Crystal & Symmetry & System & Theory & Formation energy [eV] \\
\hline
ordered In$_{0.75}$Ga$_{0.25}$P & P3m1, trigonal & neutral P monovacancy (V$_\text{P}$) (site 3 of 8), 48-atom simulation cell, with respect to the elemental phases & DFT (PBEsol) & 3.12 \\
Al5As2Sb3 & I-4m2 & neutral As vacancy, 30-atom cell, from the pure elements & MACE-MPA-0 (machine-learned potential) & 3.32 \\